{"formula": "amorphous In-Ga-Zn oxide (In:Ga:Zn = 3:1:1)", "case": "O atom (of a hydroxyl; neighbours Zn at 2.01 Å (which has 4 O), In at 2.13 Å (6 O), In at 2.63 Å (5 O); H at 0.973 Å; 0.97 Å from the defect) at interstitial H (charge -1; as a hydroxyl; nearest metals In at 2.5 Å, Zn at 2.7 Å, In at 2.7 Å, In at 2.8 Å and In at 3.1 Å)", "xc": "LAK on r2SCAN geometries", "remark": "such values missed their lab check; a learned potential made the glass; it may ionize in a larger cell; metals trap two of the electrons, and in HSE06 such forms are almost never as stable as charge +1; includes a lasting rearrangement of the glass", "quadrupole coupling C_Q of ¹⁷O [MHz]": -6.96, "field-gradient asymmetry η": 0.68}
{"formula": "amorphous In-Ga-Zn oxide (In:Ga:Zn = 4:2:3)", "case": "O atom (bonded to 2 In and 1 Zn; 3.88 Å from the defect) at interstitial H (charge +1; as a hydroxyl; nearest metals Zn at 2.3 Å, Zn at 2.4 Å, In at 2.7 Å, In at 2.8 Å and Ga at 2.9 Å)", "xc": "LAK on r2SCAN geometries", "remark": "such values missed their lab check; a learned potential made the glass; the structure isn't a minimum in HSE06; includes a lasting rearrangement of the glass", "quadrupole coupling C_Q of ¹⁷O [MHz]": 5.37}
{"formula": "non-crystalline In–Ga–Zn oxide with [In]:[Ga]:[Zn] = 1:2:1", "case": "O atom (bonded to 1 Ga and 3 Zn; 3.53 Å from the defect) at an O vacancy holding one H (charge -1; as H on metal; the missing O was bonded to 3 Ga; nearest metals Ga at 1.4 Å, Zn at 2.0 Å, Ga at 2.3 Å, Zn at 3.0 Å and Ga at 3.2 Å)", "xc": "LAK on r2SCAN geometries", "remark": "such values missed their lab check; a learned potential made the glass; metals trap two of the electrons, and in HSE06 such forms are almost never as stable as charge +1", "quadrupole coupling C_Q of ¹⁷O [MHz]": -2.06}
{"formula": "non-crystalline In–Ga–Zn oxide with [In]:[Ga]:[Zn] = 1:4:1", "case": "O atom (bonded to 1 In and 2 Ga; 3.12 Å from the defect) at interstitial H (charge +1; as a hydroxyl; nearest metals Ga at 2.5 Å, Zn at 2.5 Å, In at 3.0 Å, Ga at 3.4 Å and In at 3.4 Å)", "xc": "LAK on r2SCAN geometries", "remark": "such values missed their lab check; a learned potential made the glass", "quadrupole coupling C_Q of ¹⁷O [MHz]": 5.02}
{"formula": "InGaZnO4 with an amorphous structure", "case": "O atom (bonded to 2 In, 1 Ga and 1 Zn; to 3 In and 1 Zn without the defect; 3.08 Å from the defect) at interstitial H (charge -1; as a hydroxyl; nearest metals Zn at 2.4 Å, Ga at 2.7 Å, In at 2.8 Å, In at 2.9 Å and Zn at 3.3 Å)", "xc": "HSE06 on r2SCAN geometries", "remark": "such values missed their lab check; a learned potential made the glass; metals trap two of the electrons, and in HSE06 such forms are almost never as stable as charge +1; includes a lasting rearrangement of the glass", "quadrupole coupling C_Q of ¹⁷O [MHz]": 4.71}
{"formula": "amorphous InGaO_x (In/Ga = 1/1)", "case": "O atom (bonded to 1 In and 2 Ga; 2.76 Å from the defect) at interstitial H (charge +1; as a hydroxyl; nearest metals Ga at 2.4 Å, In at 2.6 Å, In at 2.6 Å, In at 2.9 Å and In at 3.2 Å)", "xc": "HSE06 on r2SCAN geometries", "remark": "such values missed their lab check; a learned potential made the glass", "quadrupole coupling C_Q of ¹⁷O [MHz]": 5.70}
{"formula": "non-crystalline In–Ga–Zn oxide with [In]:[Ga]:[Zn] = 10:1:1", "case": "O atom (bonded to 4 In; 3.99 Å from the defect) at interstitial H (charge -1; as H on metal; nearest metals Zn at 1.8 Å, In at 2.0 Å, In at 2.1 Å, Zn at 3.2 Å and In at 3.3 Å)", "xc": "LAK on r2SCAN geometries", "remark": "such values missed their lab check; a learned potential made the glass; usually not the lowest form at this charge", "quadrupole coupling C_Q of ¹⁷O [MHz]": -0.83}
{"formula": "non-crystalline In–Ga–Zn oxide with [In]:[Ga]:[Zn] = 2:1:3", "case": "O atom (bonded to 3 In and 1 Zn; to 2 In, 1 Ga and 1 Zn without the defect; 3.37 Å from the defect) at interstitial H (charge +1; as a hydroxyl; nearest metals Zn at 2.4 Å, Zn at 2.4 Å, In at 2.7 Å, In at 2.8 Å and In at 2.8 Å)", "xc": "LAK on r2SCAN geometries", "remark": "such values missed their lab check; a learned potential made the glass", "quadrupole coupling C_Q of ¹⁷O [MHz]": 1.31}
{"formula": "non-crystalline In–Ga–Zn oxide with [In]:[Ga]:[Zn] = 1:1:2", "case": "O atom (bonded to 2 Ga and 1 Zn; 2.98 Å from the defect) at interstitial H (charge -1; as a hydroxyl; nearest metals Ga at 2.3 Å, Zn at 2.4 Å, Zn at 2.5 Å, Ga at 2.6 Å and In at 2.8 Å)", "xc": "r²SCAN", "remark": "such values missed their lab check; a learned potential made the glass; metals trap two of the electrons, and in HSE06 such forms are almost never as stable as charge +1; includes a lasting rearrangement of the glass", "quadrupole coupling C_Q of ¹⁷O [MHz]": -4.32, "field-gradient asymmetry η": 0.89}
{"formula": "non-crystalline In–Ga–Zn oxide with [In]:[Ga]:[Zn] = 2:1:1", "case": "O atom (bonded to 1 In, 1 Ga and 2 Zn; to 1 In, 1 Ga and 1 Zn without the defect; 3.30 Å from the defect) at interstitial H (charge +1; as a hydroxyl; nearest metals Zn at 2.5 Å, Ga at 2.5 Å, In at 2.6 Å, Ga at 2.7 Å and In at 2.8 Å)", "xc": "HSE06 on r2SCAN geometries", "remark": "such values missed their lab check; a learned potential made the glass", "quadrupole coupling C_Q of ¹⁷O [MHz]": 4.23}
{"formula": "non-crystalline In–Ga–Zn oxide with [In]:[Ga]:[Zn] = 3:1:2", "case": "O atom (bonded to 3 In and 1 Ga; 3.26 Å from the defect) at an O vacancy holding one H (charge +1; as H on metal; the missing O was bonded to 2 In, 1 Ga and 1 Zn; nearest metals In at 2.0 Å, In at 2.2 Å, Ga at 2.3 Å, Zn at 2.9 Å and Ga at 3.3 Å)", "xc": "LAK on r2SCAN geometries", "remark": "such values missed their lab check; a learned potential made the glass; the sign means little, as η is near 1", "quadrupole coupling C_Q of ¹⁷O [MHz]": 3.31}
{"formula": "amorphous In-Ga-Zn oxide (In:Ga:Zn = 5:1:6)", "case": "O atom (bonded to 2 In and 1 Zn; 2.79 Å from the defect) at an O vacancy (charge 0; the missing O was bonded to 1 In, 1 Ga and 1 Zn; nearest metals Ga at 1.5 Å, Zn at 1.7 Å, In at 2.4 Å, Zn at 3.2 Å and In at 3.7 Å)", "xc": "r²SCAN", "remark": "such values missed their lab check; a learned potential made the glass", "quadrupole coupling C_Q of ¹⁷O [MHz]": 5.28, "field-gradient asymmetry η": 0.36}